zirconium(IV) oxide (ZrO2) in P42/nmc, Cu_i by r2SCAN with HSE06 band edges (remark: a lower state may be missing) → zero phonon line (electron capture at charge +2) 3.48 eV, relaxation energy (electron capture at charge +2) 1.33 eV, mean phonon energy (electron capture at charge +2) 51 meV, lower bound on the Huang Rhys factor (electron capture at charge +2) 26.2, classical barrier to nonradiative capture (electron capture at charge +2) 0.87 eV, emission width at 300 K (electron capture at charge +2) 0.70 eV
2H-tungsten(IV) selenide, Ti_i by DFT-HSE06 (remark: a lower state may be missing; a less sure level; this method missed its lab check on levels) → zero phonon line (hole capture at charge +1) 1.09 eV, relaxation energy (hole capture at charge +1) 0.05 eV, emission peak if radiative (hole capture at charge +1) 1.04 eV, emission width at 300 K (hole capture at charge +1) 0.12 eV